Computed values

Q: What does r2SCAN+rVV10 give for the reaction GeCl4(g) + H* → GeCl3* + HCl(g) (exchange with a surface group; the two bonds swap partners) at a surface Ge atom next to Ge on H-terminated Si(001)-(2×1) (2.36 nm² surface cell)?
A: The change in the cell's outward dipole (after the step, with any gaseous product gone, from the surface before the step) is -0.43 e Å.

Q: What does r2SCAN+rVV10 give for the etch step F2(g) → F (on a further Ge) + F (on a further H), with the surface's Ge-Ge and Ge-H parted, which frees HF, with the surface's Ge-Ge formed (the first reaction of F2 near the Ge-Ge back bond of (*Ge)(*GeH)GeF2; once the site has reacted with 1 HF) on Ge(110), with one H on each top Ge atom (1.36 nm² cell) (remark: the saddle may be that of another motion)?
A: The change in the cell's outward dipole (at the transition state, from the surface before the step) is -0.05 e Å.

Q: What does r2SCAN+rVV10 give for the reaction O-H* + MgCp2 → O-Mg(C5H5)* + CpH (first ligand exchange) on hydroxylated m-HfO2(-111) with 2.3 terminal and 2.3 bridging OH per nm² (1.31 nm² surface cell) (remark: other bonds change too)?
A: The change in the cell's outward dipole (at the transition state, from the surface before the step) is 0.24 e Å, the Hirshfeld charge of the reacting H atom (at the transition state) is 0.09 e and the Hirshfeld charge of the reacting Mg atom (at the transition state) is 0.48 e.

Q: What does r2SCAN+rVV10 give for the etch step (*Si)(*SiH)2Si• + CH3Cl(g) → (*Si)(*SiH)2SiCl + CH3(g) (the dangling bond taking Cl from CH3Cl) on H-terminated Si(110) (one H per surface Si atom) (1.25 nm² supercell)?
A: The change in the cell's outward dipole (at the transition state, from the surface before the step) is 0.19 e Å, the Hirshfeld charge of the reacting Si atom (at the transition state) is 0.05 e, the Hirshfeld charge of the reacting C atom (at the transition state) is -0.08 e, the Hirshfeld charge of the reacting Cl atom (at the transition state) is -0.04 e and the change in the cell's outward dipole (after the step, with any gaseous product gone, from the surface before the step) is -0.10 e Å.

Q: What does r2SCAN+rVV10 give for the reaction O-H* + SiCl4 → O-SiCl3* + HCl (first ligand exchange) on α-Al2O3(0001) after chlorination, with 5.1 terminal Cl/nm² and 5.1 bridging OH/nm² (1.37 nm² surface cell)?
A: The change in the cell's outward dipole (after the step, with any gaseous product gone, from the surface before the step) is 0.00 e Å.

Q: What does r2SCAN+rVV10 give for a neutral Al atom on Si's site in H-covered Si(001)-2×1, strained by −3.0% in its plane (2.22 nm² cell)?
A: The change in the cell's outward dipole (with Al in the sixth atomic layer, from the slab with Al in the ninth atomic layer) is -0.03 e Å and the change in the cell's outward dipole (with Al in the top atomic layer, without that site's H, from the slab with Al in the ninth atomic layer) is 0.10 e Å.

Q: What does r2SCAN+rVV10 give for the etch step *GaF + *NH + HF(g) + H2O(g) → *GaF-F + *NH-H + H2O(g) (HF splitting its H-F bond over GaF and NH, with H2O as the proton's relay) on GaN(10-10) surface with one terminal Ga-F bond per top-layer Ga and one terminal N-H bond per top-layer N (0.99 nm² supercell)?
A: The change in the cell's outward dipole (after the step, with any gaseous product gone, from the surface before the step) is -0.15 e Å.

Task: estimate the r2SCAN+rVV10 result for the reaction O-In(NMe2)2* + NH3 → O-In(NH2)(NMe2)* + HNMe2 (co-reactant's ligand exchange; following O-H* + In(NMe2)3 → O-In(NMe2)2* + HNMe2; the grafted In is bonded to one O and one OH of the surface) on α-cristobalite SiO2(101) surface with 4.9 single silanol groups/nm² (1.63 nm² surface cell) (remark: the starting surface has a lower form).
Answer: change in the cell's outward dipole (after the step, with any gaseous product gone, from the surface before the step) -0.31 e Å

Q: What does r2SCAN+rVV10 give for the reaction N-H* + Si2Cl6 → N-Si(SiCl3)Cl2* + HCl (first ligand exchange; SiCl3 = trichlorosilyl) on NH2/H-terminated AlN(10-10) (one NH2 per surface Al, one H per surface N) (0.93 nm² surface cell)?
A: The change in the cell's outward dipole (after the step, with any gaseous product gone, from the surface before the step) is -0.41 e Å.